DFT results

- tetragonal BaAgAl$_{3}$ [I4mm], (001) surface plane: r²SCAN surface energy 0.90 J/m²